DFT results

Sb2Te3, lattice Te atom given an initial recoil energy, tetradymite structure, 6-fold coordinated by Sb, 140-atom supercell at 0 K, r2SCAN+rVV10 lattice constants, recoil ~3° from [0001] and 48° from a bond direction, impact parameter 2.4 Å with the Sb atom 2.1 Å ahead, single trajectory at 10.9 eV recoil energy by r2SCAN molecular dynamics => number of surviving Sb vacancies 0.00, number of surviving Te vacancies 1, final count of defect atoms (interstitials + shifted atoms + antisites) 2, number of same-species replacements 0.00, final distance of the primary recoil atom from its original lattice site 4.4 Å